ScNbSi4 (Amm2) by PBE → cell volume per atom 15.8 Å³/atom
NbW (Cmmm) by PET-OMAD-S (machine-learned potential) → cell volume per atom 16.5 Å³/atom
trigonal Nb₂TiCN₂ (P3̄m1) by MACE-MPA-0 (machine-learned potential) → cell volume per atom 10.6 Å³/atom
CoNiGe2 (Pmc21) by MACE-MPA-0 (machine-learned potential) → cell volume per atom 13.5 Å³/atom